Computed values

compound & symmetry & method & remark & ΔEf [eV/atom] \\
\hline
Au₇Ga intermetallic & Fm3̄m & HSE06 hybrid DFT & doubtful: it includes the strain energy of another functional's geometry & 0.0 \\